{"compound": "barium digermanate", "space_group": "Cmce, No. 64", "method": "DFT-r2SCAN", "ω_max [cm^-1]": 890, "mean phonon frequency [cm^-1]": 377, "Debye temp. (from avg. phonon frequency) [K]": 724, "largest gap in the vibrational density of states (VDOS) [cm^-1]": 28, "zero-point energy [meV atom⁻¹]": 70.2, "cV(298 K) [J/(g K)]": 0.410}
{"compound": "Zr2FePtSb2", "space_group": "I-42d, No. 122", "method": "r2SCAN + spin-orbit coupling", "remark": "The undoped crystal's own electrons and holes change the coefficient by 10 μV/K or more up to 10¹⁸ per cm³ at 900 K, and the second set's often at heavier doping and lower temperature too. Those values hang on the gap, and on giving electrons and holes the same relaxation time. HSE06 gives these bands a gap of 1.54 eV", "Seebeck coefficient at zero doping and 600 K with 1/τ(E) ∝ DOS(E) [uV/K]": 34, "Seebeck coefficient at zero doping and 900 K with 1/τ(E) ∝ DOS(E) [uV/K]": -28}